PBE0 gives WMo3O12 (space group Pm) a calculated band gap of 3.35 eV. r2SCAN predicts that HgAsSe3 (space group C2/m) has a calculated band gap of 0.21 eV. GW (G0W0@PBE) gives rock-salt SrS (space group Fm-3m) a calculated band gap of 3.98 eV. In experiments on SrS (Fm-3m), the band gap is 4.3 eV (face-centred cubic). PBEsol gives Y3GaN4 (space group P3m1) a calculated band gap of 0.79 eV.